r²SCAN+rVV10 run on TaCl5 on an unpassivated Ge(100) wafer surface, p(2×2) with buckled dimers, molecular adsorption, coverage 0.78 nm⁻² finished: sum of the net atomic Bader charges over the adsorbate = -0.37 e, vacuum level shift ΔE_vac due to adsorption = 0.29 eV
ωB97M-V/SMD//B3LYP-D4 with no outer waters run on aqueous conversion of [SiO(C2H5O2)(OH)2]⁻ (tetrahedral, singlet, ligand bound by 1 alcohol O, protonated at alcohol O) to [Si(C2H5O2)(OH)4]⁻ (trigonal bipyramidal, singlet, ligand bound by 1 alcohol O, protonated at alcohol O), balanced by liquid water; ligand, in any protonation state: ethylene glycol (remark: not checked against measurements) finished: standard Gibbs energy change at 25 °C = 21.8 kJ mol⁻¹
LDA on r²SCAN+rVV10 geometries run on W-for-Hf substitution at the (010)-plane 180° ferroelectric domain wall in o-phase (Pca2_1) HfO2, tetragonal motif maintained across the boundary, polar layers not offset, defect with charge +2 at (0, 0, 0) in the paraelectric parent cell, 53 Å² of boundary per defect (remark: not checked against measurements; uncorrected for its images' field, which can attract the wall) finished: binding energy of the defect to the domain wall, positive for attraction = 0.525 eV, magnitude of the defect energy difference between the two domains = 0.002 eV
r²SCAN with a full core hole run on InGaZnO4 in a low-density amorphous state at 4.75 g/cm³, mean spectrum of 8 random O atoms, defect-free, melt-quenched sample 3, broadened by 1 eV, energy scale aligned to the experimental peak of ZnO (remark: such values missed their lab check; a learned potential made the glass) finished: O K-edge XANES onset energy at σ = 0.25 Mb = 531.84 eV, O K-edge absorption centroid position in the 528–548 eV window = 538.55 eV, energy of the sole O K-edge XANES peak = 534.6 eV